Simulation summary

compound, symmetry, functional, CIE L*, CIELAB a*, CIELAB b*, CIELAB chroma C*
L12 TiZn3, Pm-3m, r2SCAN, 71, 7, 8, 11
Tb₄Sb₃, I-43d, r2SCAN+rVV10, 66, 4, -3, 5
LaRhCuGa₂, P4/nmm, r2SCAN, 81, 0.00, 7, 7
DyCd, Pm-3m, r2SCAN, 75, 1, 1, 2